| Crystal | Case | Functional | Remark | Result |
|---|---|---|---|---|
| reaction Ru(CH3C(O)CHC(CH2)O)(acac)(CO)2* → Ru(acac)(CO)2* + CH3C(O)CHC(CH2)O* on Ru(0001) precovered with 15.7 Si per nm² | 1.59 nm² cell, acac: acetylacetonate | harmonic transition-state theory on RPBE//rev-vdW-DF2 | an adsorbed state may be short-lived; the search may have missed a lower arrangement of the layer; the barrier may be far too high, as the top wasn't joined to the reactant; no saddle, as the path falls straight to the products; further bonds break past the saddle | log10 kf(200 °C) in s⁻¹ 2.6; log10 kf(300 °C) in s⁻¹ 4.2; log10 kf(400 °C) in s⁻¹ 5.3 |
| the reaction BHCl2* → BHCl* + Cl* on Mo(110) | - | harmonic transition-state theory on optB88-vdW//rev-vdW-DF2 | the same calculation in rev-vdW-DF2 missed its lab check on barriers | log10 kf(200 °C) in s⁻¹ 12.5; log10 kf(300 °C) in s⁻¹ 12.6; log10 kf(400 °C) in s⁻¹ 12.7; common logarithm of the rate constant of the back reaction in s⁻¹ per site, at 300 °C and unit coverages 3.6; log10 of the reactive sticking coefficient at 300 °C 0.0 |
| loss of one Cl atom from adsorbed CH₃Cl to the Rh(211) surface, leaving CH₃* and Cl* | - | harmonic transition-state theory on optB88-vdW//rev-vdW-DF2 | the same calculation in rev-vdW-DF2 missed its lab check on barriers | log10 kf(200 °C) in s⁻¹ 8.1; log10 kf(300 °C) in s⁻¹ 8.9; log10 kf(400 °C) in s⁻¹ 9.5; common logarithm of the rate constant of the back reaction in s⁻¹ per site, at 300 °C and unit coverages -4.5; log10 of the reactive sticking coefficient at 300 °C 0.0 |